First-principles data

CuEr₃GeS₇ in P6₃, no. 173 was studied in r2SCAN, where its isochoric specific heat capacity (298 K) equals 0.315 J/g·K.
the Ca-Pt compound Ca₅Pt₂ in C2/c, no. 15 was studied in r2SCAN, where its high-frequency edge of the phonon DOS equals 233 cm^-1, its average phonon frequency equals 127 cm^-1, its TD derived from the average phonon frequency equals 243 K, its largest gap in the phonon spectrum equals 0 cm^-1, its zero-point vibrational energy equals 23.6 meV atom⁻¹ and its isochoric specific heat capacity (298 K) equals 0.285 J/g·K.
Within r2SCAN, the Y-Pt-Ga compound YPtGa in Pnma, no. 62 is found to have a % change in a per 1% change in cell volume of 0.50, a relative change in lattice constant b (%) for a volume expansion of 1% of 0.24 and a % change in c per 1% change in cell volume of 0.26.
Within r2SCAN, the silver indium selenide AgInSe₂ in R3̄m, no. 166 is found to have an average linear thermal expansion coefficient at 100 K of 20.0 ppm/K, an average linear thermal expansion coefficient at 200 K of 22.0 ppm/K, an average linear thermal expansion coefficient at 300 K of 23.0 ppm/K, an average linear thermal expansion coefficient at 400 K of 23.0 ppm/K and an average linear thermal expansion coefficient at 500 K of 23.0 ppm/K. Measurements on AgInSe2 (chalcopyrite, I-42d) find a linear thermal expansion coefficient of -0.5 10⁻⁶/K (301 K, average over axes, X-ray powder diffraction).
Within r2SCAN, AlP in P42/mnm (at 300 K) is found to have a κ_lat of 54 W m-1 K-1, a lattice thermal conductivity κl in the absence of isotopic disorder of 54 W m-1 K-1, a κ_lat (grain size 100 nm) of 22 W m-1 K-1, a lattice heat diffusivity of 34 mm²/s, a CV/V of 1.59 MJ/(m³ K) and a heat-capacity-weighted anharmonic phonon linewidth as a percentage of frequency of 0.44. Experiment gives AlP (sphalerite, F-43m) a thermal conductivity of 92 W/(m K) (300 K).
Within r2SCAN, SbP₃O₉ in Cc, no. 9 is found to have a centre of the most intense infrared absorption band of 1031 cm^-1, an IIR of the strongest band of 1254 km/mol, a sum of IR intensities of 12836 km/mol and a maximum polar-mode LO frequency ωLO of 1328 cm^-1.
Within r²SCAN+U and HSE06, MnFe2F8 in I-42m is found to have a maximum polar-mode LO frequency ωLO of 634 cm^-1.
Within r²SCAN + spin-orbit coupling, the sodium zinc arsenide NaZn₄As₃ in R3̄m, no. 166 (remark: The undoped crystal's own electrons and holes change the coefficient by 10 μV/K or more up to 10¹⁹ per cm³ at 600 K and up to 10²⁰ at 900 K, and the second set's often at heavier doping and lower temperature too. Those values, of which some even have their sign reversed, hang on the gap, and on giving electrons and holes the same relaxation time. r2SCAN usually makes a gap too narrow. HSE06 gives these bands a gap of 0.66 eV) is found to have a ni(300 K) of 3.8e+16 cm^-3, a ni(600 K) of 2.6e+18 cm^-3 and a ni(900 K) of 1.4e+19 cm^-3.
Hole-type charge carriers in C₁₂H₁₂Br₂CdN₂O₂ in P1̄, no. 2 was studied in HSE06 + spin-orbit coupling (remark: The holes are so heavy that they may hop rather than move in bands, which the calculation assumes), where its Seebeck coefficient at 600 K and a carrier concentration of 1e+18 cm⁻³ equals 757 μV K⁻¹, its Seebeck coefficient at 600 K and a carrier concentration of 1e+19 cm⁻³ equals 559 μV K⁻¹, its Seebeck coefficient at 600 K and a carrier concentration of 1e+20 cm⁻³ equals 360 μV K⁻¹ and its Seebeck coefficient at 600 K and a carrier concentration of 1e+21 cm⁻³ equals 160 μV K⁻¹.
the vanadium oxide V₅O₁₂ in C2, no. 5 (temperature: 300 K) was studied in r²SCAN+U, where its lattice thermal conductivity along the a axis within a single 100 nm grain equals 1.0 W m-1 K-1, its b-axis lattice thermal conductivity of a single 100 nm grain equals 0.98 W m-1 K-1 and its intragrain lattice thermal conductivity along c for a grain size of 100 nm equals 1.6 W m-1 K-1.
Within r2SCAN, GaAlTeO6 in P42nm (at 600 K) is found to have a frequency below which phonons contribute 50% of κL in 100 nm grains of 123 cm^-1 and a frequency below which phonons contribute 90% of κL in 100 nm grains of 301 cm^-1.
Within HSE06, the Y 3d5/2 core level of beta-Y2Si2O7 in C2/m is found to have a binding energy EB (E_VBM = 0) of 153.53 eV.